Simulation summary

Q: What does transition-state theory on optB88-vdW//r2SCAN+rVV10 give for H2 adsorbed on non-crystalline SiO2 with 4.1 OH nm⁻², on which O-H* + WF6 → O-WF5* + HF has taken place (in-plane cell area 1.45 nm², pressure of the gas 10 Pa) (remark: not checked against measurements; one patch of a glass that a learned potential made; the reference surface relaxed to a lower form; the slab has a lower form)?
A: The base-10 logarithm of the equilibrium fractional coverage of the intact adsorbate at 250 °C, without reactions is -7.5.

Task: estimate the HSE06-D3//r2SCAN+rVV10 result for InCl3 on Si(111) terminated by one H atom per surface Si atom (associative (non-dissociative) adsorption at 0.87 nm⁻²) (remark: not checked against measurements; counts from the monomer, though the vapour can be largely dimers).
Answer: E_ad (negative values indicate attraction to the surface) -0.80 eV